Calculated properties

With r2SCAN meta-GGA, we obtain for interstitial Ga in amorphous Ti$_{35}$Al$_{15}$N$_{50}$ (relaxed from the largest voids, mean over sites) (remark: not checked against measurements; a learned potential made the glass) a solution energy (against bulk Ga) of 1.56 eV.
Calculations on a C atom (in C2HF3O2; bonded to 2 O and C, and to N of the surface) of reacted CF3COOH (inserted into a surface Si-N bond) on NH$_2$-, OH- and NH-terminated amorphous Si$_2$N$_2$O (1.7, 3.4 and 3.4 per nm², respectively) (coverage 0.85 per nm²) with HSE06 ΔSCF on r2SCAN+rVV10 geometries (remark: its lab check passed, but had no case like this; one small patch, and a learned potential made the glass; the surface is metastable, as it has a lower form; other products may be lower) yield a core-level C 1s binding energy (from the vacuum level of the adsorbate-free surface, calibrated to one measured line) of 294.98 eV.
With r2SCAN meta-GGA, we obtain for an O atom (bonded to 1 In and 3 Ga; 3.73 Å from the defect) at an O vacancy (charge 0; the missing O was bonded to 3 In and 1 Ga; nearest metals Ga at 1.8 Å, In at 2.0 Å, In at 2.0 Å, In at 2.8 Å and In at 3.6 Å) in amorphous InGaO_x (In/Ga = 1/2) (remark: not checked against measurements; a learned potential made the glass; with the core hole its sign may differ) an initial-state O 1s binding-energy shift (relative to its element's mean in the defect-free film) of 0.06 eV and an initial-state O 1s binding-energy shift (relative to the same atom without the defect) of -0.05 eV.
With harmonic transition-state theory on optB88-vdW//rev-vdW-DF2, we obtain for the reaction AlH(N(CH3)2)2* → Al(N(CH3)2)2* + H* on Al/Ru-terminated RuAl(110) (remark: the same calculation in rev-vdW-DF2 missed its lab check on barriers) a log10 of the forward rate constant in s⁻¹ (200 °C) of 10.4, a log10 of the forward rate constant in s⁻¹ (300 °C) of 11.0, a log10 of the forward rate constant in s⁻¹ (400 °C) of 11.3 and a log10 of the reaction probability per collision from the gas (300 °C) of 0.0.
Calculations on the vapor-phase conversion of Ru(CH$_3$)F$_4$ and Al(CH$_3$)$_3$ into Ru(CH$_3$)$_2$F$_3$ and Al(CH$_3$)$_2$F by exchange of ligands with ωB97X-D3(BJ) yield a reaction entropy at 298 K and 1 bar of 9.1 J/(mol K) and a zero-point contribution to the reaction enthalpy of 2.4 kJ/mol.
Calculations on the elementary step Ta(CH$_3$O)$_4$(NH$_2$)* → Ta(CH$_3$OH)(CH$_3$O)$_3$(NH)* on the N termination of ε-TaN(10$\bar{1}$1) with optB88-vdW//rev-vdW-DF2 (remark: this method puts whole depositions too far uphill; a bond is so stretched that an adsorbate may be little more than its pieces) yield a reaction energy (each species adsorbed separately) of 0.61 eV.
Calculations on randomly placed Mg atoms on Si sites in Ni1 Si1 (Pnma, #62) (12.0 per 100 lattice sites, or 24% of the Si sites, atoms at rest, averaged over directions) with PBEsol + Kubo-Greenwood (remark: a cell changed shape, which a film might not allow) yield a residual resistivity of 103 μΩ cm and a residual resistivity per defect concentration of 8.6 μΩ cm per % of sites.
With optB86b-vdW on r2SCAN geometries, we obtain for Rh migration by the vacancy mechanism in IrO2 (P42/mnm) (on Ir's site, paired with a vacancy of Ir) (remark: not checked against measurements) a solute-vacancy binding energy (positive if they attract) of 0.01 eV.
Calculations on the magnesium-magnesium pair (Mg$_{Si}$–Mg$_{Si}$) in alpha-quartz SiO$_2$ (P3$_2$21, #154) (in its lowest form at each charge) with r2SCAN meta-GGA (remark: depends on the cell's size; not checked against measurements) yield a relaxation volume (charge 0) of 18.2 Å³, a slope of the formation energy with tensile biaxial strain in the (001) plane (charge 0) of -60 meV/%, a slope of the formation energy with tensile strain under uniaxial stress along [100] (charge 0, minimum over orientations) of -62 meV/% and a slope of the formation energy with tensile strain under uniaxial stress along [100] (charge 0, maximum over orientations) of 47 meV/%.
Calculations on a Zn atom (neighbours O at 1.99, 2.01, 2.08, 2.11 and 2.20 Å; nearest metal Zn at 2.86 Å) in amorphous InGaZnO_x (In/Ga/Zn molar ratio 5/1/3) (defect-free, quenched sample 5) with r2SCAN ΔSCF (remark: not checked against measurements; a learned potential made the glass) yield a core-level Zn 2p binding-energy shift (relative to its element's mean in the defect-free film) of -0.14 eV.
Calculations on SiH3N(CH3)2 adsorbed on Si-terminated C54-TiSi2(111) precovered with 1.7 C6H6 per nm² (1.82 nm² cell) with rev-vdW-DF2 (remark: this method missed its lab check on clean surfaces; an adsorbed state may be short-lived; the clean surface's cell may differ in width) yield a change in adsorption energy from the clean surface (positive if weaker) of -0.02 eV.
With LC-ωPBE-D3(BJ)/SMD//B3LYP-D4, we obtain for the aqueous cleavage of the Si-C bond of Si(OH)2F-CH2SiH3 (a cluster model of SiC or SiCO) by HF with H3O⁺ (3 further explicit waters, etchant at 1 mol/L, its parts already together, an alternative to the lowest path found, associative path) (remark: this method missed its lab check) a Gibbs energy barrier at 25 °C (largest rise from the reactants or any minimum reached first) of 155.9 kJ/mol.
Calculations on the etch reaction LaCl3(s) + 3 Hdmae(g) → La(dmae)3(g) + 3 HCl(g) (dmae = 2-dimethylaminoethoxide) of bulk LaCl3 (P63/m) with RPBE//r2SCAN+rVV10 (remark: only r2SCAN+rVV10 has a lab check's verdict) yield an overall reaction energy per atom removed of 2.81 eV.
With r2SCAN meta-GGA, we obtain for an In atom (bonded to 6 O at 2.07 to 2.39 Å) (the lower in coupling of 2 such) in amorphous InZnO_x (In/Zn = 5/1) (defect-free, quenched sample 3) (remark: such values missed their lab check, which had only other elements; a learned potential made the glass) a quadrupole coupling C_Q of ¹¹⁵In of -297 MHz and a field-gradient asymmetry η of 0.44.
With r2SCAN ΔSCF, we obtain for an In atom (with a share of the trapped electrons; neighbours O at 2.09, 2.11, 2.17, 2.29 and 2.49 Å; nearest metal In at 2.72 Å; 2.26 Å from the defect) at an O vacancy holding one H (charge -1; as H on metal; the missing O was bonded to 2 In and 2 Zn; nearest metals In at 1.4 Å, In at 2.3 Å, Zn at 2.4 Å, Zn at 3.1 Å and Zn at 3.1 Å) in amorphous In-Ga-Zn oxide (In:Ga:Zn = 2:1:3) (remark: not checked against measurements; a learned potential made the glass; it may ionize in a larger cell; metals trap two of the electrons, and in HSE06 such forms are almost never as stable as charge +1; without the cell's charged background, about 0.2 eV higher per unit of positive charge) a core-level In 3d binding-energy shift (relative to its element's mean in the defect-free film) of -0.75 eV.
Calculations on a Cr adatom on Ti(0001) with transition-state theory on PBEsol (remark: the same calculation in r2SCAN+rVV10 missed its lab check on barriers; the program warned about an electronic state; only a scale, as the barrier is under 3 kT) yield a rate per path of hopping in the easiest direction (25 °C) of 1.6e+11 s⁻¹, a rate per path of hopping in the easiest direction (100 °C) of 2.6e+11 s⁻¹, a rate per path of hopping in the easiest direction (250 °C) of 4.7e+11 s⁻¹ and a rate per path of hopping in the easiest direction (400 °C) of 6.5e+11 s⁻¹.